- Zr substituted at the Pd position in non-crystalline Pd<sub>80</sub>Si<sub>20</sub>, average over sites: RPBE on r2SCAN geometries (remark: the same calculation in r2SCAN missed its lab check; a learned potential made the glass; some hops end in hardly any well; some hops differ from the host atom's; sites were chosen for an easy hop of the host's atom) Q − Q<sub>self</sub> for the vacancy hop, with Pd as the self-diffusing atom (barrier difference less binding) -0.02 eV